scattering in proportion to the density of states in r2SCAN with spin-orbit coupling run on half-Heusler PtTiGe, temperature: 300, doping: 20 finished: Seebeck coefficient with 10²⁰ electrons per cm³ at 300 K, with scattering in proportion to the density of states = -109 μV/K, Seebeck coefficient with 10²⁰ holes per cm³ at 300 K, with scattering in proportion to the density of states = 150 μV/K
r2SCAN+D4 run on S2Br2 in Aea2 finished: density = 3.14 g/cm³, energy above competing phases = -21 meV/atom
r2SCAN+DMFT at 600 K run on RuCuO₄ in Cmmm, orthorhombic, double counting: following, bands: r2scan, kelvin: 600 finished: magnetic ions' share of the states at the poorer edge of the gap by DMFT, taken as 0 if there is no gap or a wide band sets it = 0.00 %
r2SCAN+U run on Cu₃Mo₂O₁₀H₂ in P1̄, triclinic (remark: the magnetic order is undecided) finished: largest atomic moment = 0.75 μB, magnetisation = 0.17 T, lead of parallel spins over the best other order = 0.0 meV per magnetic atom
r2SCAN run on In₂ZnY₃ in P3̄m1, trigonal finished: energy of formation = -0.54 eV/atom
r2SCAN run on (043)-oriented ScGeTe₄ surface in Cmc2₁, orthorhombic finished: surface energy = 0.14 J/m2
spin-polarised G₀W₀@HSE06 run on CoLa₄O₈ in Cmmm, orthorhombic finished: margin from the conduction edge up to the lowest empty d level by G0W0 from HSE06 = 0.00 eV
the RPA on the bulk modulus (on r2SCAN's orbitals) run on zinc blende GaAs in F4̄3m, cubic finished: bulk modulus by the RPA = 74 GPa; vs expt.: bulk modulus = 75 GPa (cubic)
r2SCAN run on AgCrTiS4 in I212121 finished: net moment = 0.00 μB/atom
PBEsol against the same mixture relaxed again run on W2C in Pbcn, compare: mixture finished: energy in PBEsol above the mixture of its competing phases = 66 meV per atom
r2SCAN+rVV10 run on Sn₅Se₆ in C2/m, monoclinic finished: density = 5.96 g/cm³, energy above competing phases = 46 meV/atom, cohesive energy = 3.47 eV/atom, states at Fermi level = 0.33 per eV per atom
r2SCAN run on SrIr4Si3 in P4/mmm finished: volume = 16.6 Å³/atom
HSE06 run on alpha-LiSiON finished: theoretical least direct gap = 7.20 eV
r2SCAN run on alpha-Sn₂P₂O₇ finished: mass that the first step gives off as O2 = 27.2 %
r2SCAN run on Sc3Fe2Si3 in Cmcm finished: volume = 16.0 Å³/atom
r2SCANh run on Rh2O3(II)-type Al₂O₃ finished: energy of formation = -3.24 eV/atom; vs expt.: Al2O3 (phase not stated): formation enthalpy = -1669.8 kJ/mol (298 K)
r2SCAN run on ZrSc₂ in C2/m, monoclinic (remark: the magnetic order is undecided) finished: largest atomic moment = 0.23 μB, magnetisation = 0.10 T, size of the spin polarisation at Fermi level = 29 %, lead of parallel spins over the best other order = 1 meV per magnetic atom
r2SCAN+DMFT at 600 K with a fixed double counting, paramagnetic run on GaFe₆DyGe₅ in P6̄m2, hexagonal (remark: 4f levels left out; 4f moments left out) finished: paramagnet's gap by DMFT = 0.0 eV, instantaneous local moment by DMFT = 2.078 μB, lasting local moment by DMFT = 1.27 μB
r2SCAN run on (0001)-oriented AlSc₂ surface in P6₃/mmc, hexagonal finished: surface energy = 1.48 J/m2
PBEsol+DMFT at 600 K with no U on the anions and a fixed double counting run on Ti₅ON₄ in Immm, orthorhombic, double counting: fixed, bands: pbesol, kelvin: 600 finished: magnetic ions' share of the states at the poorer edge of the gap by DMFT, taken as 0 if there is no gap or a wide band sets it = 0.00 %
r2SCAN run on Ga₃Ni₄Mn in R3̄m, rhombohedral finished: density = 8.64 g/cm³, energy above competing phases = 26 meV/atom, cohesive energy = 4.17 eV/atom, states at Fermi level = 0.44 per eV per atom
r2SCAN's bands with HSE06's correction to the gap (with spin-orbit coupling) run on RhAs2 in P21/c, temperature: 300, doping: 20 finished: theoretical band gap with spin-orbit coupling, negative for an overlap = 0.69 eV
diffusion Monte Carlo on cohesion (with LDA's fixed nodes) run on CaH4P2O8 in P-1 finished: cohesive energy by diffusion Monte Carlo = 4.76 eV per atom
G₀W₀@r2SCAN run on AlCsO₂ in Fd3̄m, cubic finished: theoretical excess of the least direct gap over the band gap by G0W0, before the exciton = 0.01 eV
r2SCAN, of the electrons alone, at long wavelengths run on AlPO4 in P21 finished: refractive index = 1.447, birefringence = 0.003; vs expt.: AlPO4 (berlinite, P3121): refractive index = 1.524 (mean of ordinary and extraordinary indices, wavelength not clearly stated)
HSE06 run on Bi₂Ag₃Rb₃ in R3̄m, rhombohedral finished: theoretical least direct gap = 1.80 eV
r2SCAN run on Au₂Pd in P3̄m1, trigonal finished: volume = 16.6 Å³/atom
r2SCAN run on Y4Zr3O12 in P-1, (111) surface finished: surface energy = 0.99 J/m2
r2SCAN run on Dy6Mn23 in Fm-3m finished: shear modulus = 60 GPa, Young's modulus = 139 GPa
r2SCAN run on In₆Ba in P4/nbm, tetragonal finished: net moment = 0.00 μB/atom
PBEsol+DMFT at 600 K with a fixed double counting run on MnYB in P4/nmm, tetragonal finished: magnetic ions' share of the states at the poorer edge of the gap by DMFT, taken as 0 if there is no gap or a wide band sets it = 0.00 %, mean lasting moment of the Mn atoms by DMFT = 1.16 μB
r2SCAN run on Zr4Al3C6 in P63/mmc finished: ratio of the density of states at the Fermi level to its mean on the fuller side = 0.374, mean density of states on the fuller side = 0.19 per eV per atom